DFT results

* triclinic ZnGaAlTe3Se [P1]: r²SCAN+rVV10 (remark: without LO-TO splitting) highest zone-center phonon 342 cm⁻¹
* hexagonal CuRhO2 [P63/mmc], mobile holes (h⁺): HSE06 with spin–orbit coupling Seebeck coefficient at 900 K (doping 1e+18 per cm³) 854 μV/K, Seebeck coefficient at 900 K (doping 1e+19 per cm³) 655 μV/K, Seebeck coefficient at 900 K (doping 1e+20 per cm³) 457 μV/K, Seebeck coefficient at 900 K (doping 1e+21 per cm³) 259 μV/K
* tetragonal Rb3SiF7 [P4/mbm]: r2SCAN strongest infrared line 714 cm-1, strongest infrared line's intensity 1124 km/mol, total infrared intensity 2580 km/mol, highest polar longitudinal frequency 783 cm-1
* rhombohedral As2TeSe2 [R-3m]: HSE06 with spin–orbit coupling undoped Seebeck coefficient (300 K) -452 μV/K, undoped Seebeck coefficient (600 K) -242 μV/K, undoped Seebeck coefficient (900 K) -168 μV/K
* spinel Lu2CdSe4, 300 K: r²SCAN+rVV10 cubic forces at classical thermal displacements percent of harmonic 20, four phonon percent of heat carrying phonons scattering 13, tunnelling percent of conductivity 5
* tetragonal Sr11Ir4O24 [I41/a], 300 K: r2SCAN frequency below which heat is carried in 100 nm grains (50%) 35 cm-1, frequency below which heat is carried in 100 nm grains (90%) 166 cm-1
* SrCrO4 [I41/a]: r2SCAN strongest infrared line 904 cm-1, strongest infrared line's intensity 1909 km/mol, total infrared intensity 3501 km/mol, highest polar longitudinal frequency 993 cm-1
* rhombohedral YMg2Cr3S8 [R-3m], 600 K: r2SCAN frequency below which heat is carried in 100 nm grains (50%) 71 cm-1, frequency below which heat is carried in 100 nm grains (90%) 208 cm-1